At the DFT (r2SCAN) level, tetragonal BaPd4Al8 [I4/mmm] shows an interband ε2 (0.5 eV) of 61, an interband ε2 (0.75 eV) of 35, an interband ε2 (1 eV) of 38, an interband ε2 (1.25 eV) of 36, an interband ε2 (1.5 eV) of 25 and an interband ε2 (2 eV) of 18.